Compound, Symmetry, Case, Functional, Remark, Result
NbMoPt6 intermetallic, No. 123, biaxially strained by -1% in the (001) plane, PBEsol+DMFT, -, largest long-lived d-shell local moment in the paramagnetic state 1.198 Bohr magnetons; maximum equal-time d-shell moment 2.132 Bohr magnetons; quasiparticle mass enhancement 1.499
Hf5Fe4Al intermetallic, No. 123, -, HSE06, -, calculated E_gap 0.00 eV
C2H5F6N2As, No. 14, -, r²SCAN+D4, -, frequency of the lowest Γ-point optical mode (negative values denote imaginary frequencies) 35.40 cm⁻¹; mean electronic dielectric constant ε_∞ 2.128; direction-averaged n(0) 1.459
C18H10F2N2O4, No. 2, under 2 GPa, HSE06+D3(BJ), -, calculated E_gap 0.00 eV
WCu6Ti5 intermetallic, No. 65, -, PET-OMat-S (machine-learned potential), -, bulk modulus K 135 GPa
Fe2Pd4SeS3, No. 8, -, r2SCAN, -, calculated E_gap 0.00 eV
Co4Pd intermetallic, No. 139, biaxially strained by -1.5% in the (100) plane, PBEsol, -, magnetization M 1.42 μB/atom
TaSSe, -, 2D slab, r2SCAN, without LO-TO splitting, top zone-centre optical mode 366 cm⁻¹